We ran PBEsol ΔSCF on r2SCAN geometries on tin at the cadmium position (Sn_Cd) in zinc-blende cadmium(II) telluride (#216) (charge +2, atom: Te with 1 Sn at 2.81 Å and 3 Cd at 2.96 Å, 2.8 Å from the defect) (remark: such values missed their lab check, which had only other elements; less sure, as charge may have moved towards the hole) and found that its Te 3d BE shift vs. pristine crystal is 0.93 eV.